{"formula": "cubic yttria", "case": "yttrium–oxygen divacancy (Vac_Y–Vac_O), charge -2, spin 1/2, on the Y site with 6 O at a mean 2.28 Å, about C1 symmetry, nucleus: O with 4 Y at 2.23 to 2.38 Å, 2.25 Å from the atom with the most spin", "xc": "HSE06 hybrid DFT", "remark": "the sign means little, as η is near 1", "quadrupolar coupling constant χ of oxygen-17 [MHz]": -0.79, "quadrupole asymmetry parameter": 0.92}
{"formula": "alpha-quartz SiO2", "sg": "P3221", "case": "Mg on Si's site next to S on O's site, charge -1, spin 1/2, about C1 symmetry, nucleus: O with 2 Si at 1.61 to 1.62 Å, 3.17 Å from the atom with the most spin", "xc": "r2SCAN on HSE06 geometries", "quadrupolar coupling constant χ of oxygen-17 [MHz]": -5.28, "site spin magnetisation (Voronoi-cell integration) [electrons]": 0.024}
{"formula": "monoclinic zirconium dioxide", "sg": "P2_1/c", "case": "pair made of a Sc-for-Zr substitution and a Nb-for-Zr substitution (Sc_Zr–Nb_Zr), charge -1, spin 1/2, about C1 symmetry, nucleus: O with 1 Nb at 2.13 Å and 3 Zr at 2.16 to 2.28 Å, 2.13 Å from the atom with the most spin", "xc": "HSE06 hybrid DFT", "remark": "the sign means little, as η is near 1", "quadrupolar coupling constant χ of oxygen-17 [MHz]": 1.15, "quadrupole asymmetry parameter": 0.90}
{"formula": "baddeleyite-type hafnia", "case": "pair made of a native O interstitial and a Zr-for-Hf substitution (O_i–Zr_Hf), charge +1, spin 1/2, about C1 symmetry, nucleus: O with 3 Hf at 2.05 to 2.13 Å and 1 O at 2.29 Å, 2.29 Å from the atom with the most spin", "xc": "r2SCAN on HSE06 geometries", "remark": "this charge is never the stable one", "quadrupolar coupling constant χ of oxygen-17 [MHz]": 1.14, "site spin magnetisation (Voronoi-cell integration) [electrons]": 0.114}
{"formula": "wurtzite AlN", "sg": "P63mc", "case": "O on N's site next to Zr on Al's site, charge -1, spin 1/2, about Cs symmetry, nucleus: O with 3 Al at 1.78 to 1.96 Å and 1 Zr at 2.11 Å, part of the defect, 2.11 Å from the atom with the most spin", "xc": "DD-PBE0 on HSE06 geometries", "remark": "the sign means little, as η is near 1", "quadrupolar coupling constant χ of oxygen-17 [MHz]": -2.55}
{"formula": "hexagonal lanthana", "sg": "P-3m1", "case": "Sb-for-La substitution (Sb_La), charge -1, spin 1/2, about Cs symmetry, nucleus: O with 3 La at 2.28 to 2.33 Å, 3.02 Å from the atom with the most spin", "xc": "PBEsol on HSE06 geometries", "remark": "this charge is never the stable one; the sign means little, as η is near 1", "quadrupolar coupling constant χ of oxygen-17 [MHz]": 1.05}
{"formula": "alpha-aluminum oxide", "case": "pair made of an Al vacancy defect and a Ga-for-Al substitution (Vac_Al–Ga_Al), charge -1, spin 1, about C1 symmetry, nucleus: O with 3 Al at 1.87 to 1.99 Å, 7.0 Å from the atom with the most spin", "xc": "r2SCAN on HSE06 geometries", "quadrupolar coupling constant χ of oxygen-17 [MHz]": -11.1, "site spin magnetisation (Voronoi-cell integration) [electrons]": 0.702}
{"formula": "rutile titania", "sg": "P4_2/mnm", "case": "Y-for-Ti substitution (Y_Ti), charge 0, spin 1/2, about C1 symmetry, nucleus: O with 3 Ti at 1.95 to 1.99 Å, 2.73 Å from the atom with the most spin", "xc": "DD-PBE0 on HSE06 geometries", "remark": "the sign means little, as η is near 1", "quadrupolar coupling constant χ of oxygen-17 [MHz]": 1.53}